Simulation summary

According to r2SCAN, the Sc(Hf)–Y(Zr) center in ordered Hf0.5Zr0.5O2 [Pc, no. 7] (polar orthorhombic phase, Hf and Zr in alternate (001) planes, charge 0, atom: Y with 7 O at 2.19 to 2.36 Å, part of the defect) has a ground-state partial charge on yttrium from Bader analysis of 2.24 e. At the r2SCAN level, the Y(Ca)–V(Ca) center in fluorite CaF2 (charge -1, atom: Y with 8 F at 2.18 to 2.32 Å, part of the defect) shows a ground-state partial charge on yttrium from Bader analysis of 2.40 e. At the r2SCAN level, Y replacing Os at the I_2 fault, (0001) plane, in Os [P63/mmc, no. 194] shows a Bader charge of Y at the site nearest the fault plane of 1.56 e, a nearest-neighbor distance of Y on the site nearest the fault plane of 2.82 Å, a net atomic charge of Y from Bader analysis, far from the fault of 1.51 e, an Y nearest-neighbour distance far from the fault plane of 2.773 Å and a relaxation volume at a bulk-like site far from the fault plane of 8.8 Å^3. At the r2SCAN level, the P(Ge)–Y(Ge) center in α-quartz GeO2 [P3121, no. 152] (charge 0, atom: Y with 4 O at 2.08 to 2.20 Å, part of the defect) shows a ground-state partial charge on yttrium from Bader analysis of 2.25 e. At the r2SCAN level, (111) cleavage with Y replacing Rh atoms at the fracture plane in Rh [Fm-3m, no. 225] (Y coverage 4.0 atoms nm⁻² or 1 per 4 primitive 1×1 cells of the plane, no net cell charge, cut through a 2.19 Å interlayer gap, Y embedded in the bulk before separation) (remark: r2SCAN probably overstates the clean faces' magnetism) shows a partial charge on yttrium from Bader analysis of 1.58 e, a d_min(Y-Rh) of 2.687 Å and an out-of-plane expansion at the sheet of 0.23 Å. According to r2SCAN, Y(W) in WC [P-6m2, no. 187] has a partial charge on yttrium from Bader analysis of 1.60 e, a μ(Y) of 0.08 μ_B, a defect relaxation volume of 8.0 Å^3, a d_min(Y-C) of 2.33 Å and a d_min(Y-W) of 2.86 Å. According to r2SCAN, W-site Y in amorphous W39Si23N38 (avg. over sites) (remark: a learned potential made the glass) has an atoms-in-molecules (AIM) charge on Y of 1.67 e, a V_B(Y) of 12.9 Å^3, an Y magmom of 0 μ_B and a d_NN of Y of 2.25 Å. At the r2SCAN level, Y(Si) in TaSi2 [P6222, no. 180] shows a partial charge on yttrium from Bader analysis of 1.32 e, a μ(Y) of 0 μ_B, a defect relaxation volume of 16.9 Å^3, a d_min(Y-Si) of 2.72 Å and a d_min(Y-Ta) of 2.79 Å. According to r2SCAN, one extra Y atom in porous carbon-doped silicon oxide (SiCOH) with two methyl groups for each three Si (charge state +1, averaged over cells) (remark: the glass is a bond-switching model; a saddle is unconfirmed) has an atoms-in-molecules charge of Y at the migration TS of 2.27 e, a total magnetic moment at the transition state of migration of 0.0 μ_B, a nearest-neighbor distance of Y at the transition state of migration of 2.05 Å and a network deformation energy of the glass in the activated state of the diffusion hop of 11.56 eV. At the r2SCAN level, amorphous Ti35Al15N50 with one added Y atom (geometry-optimized from the largest cavities, site average) (remark: a learned potential made the glass) shows an Y Bader charge in the transition state for the lowest-barrier migration hop of 1.92 e, a Bader volume of Y at the transition state of the easiest hop of 13.5 Å^3, a local magnetic moment of Y at the transition state of the lowest-barrier jump of 0 μ_B and a shortest interatomic distance to Y at the saddle point of the minimum-barrier jump of 2.19 Å.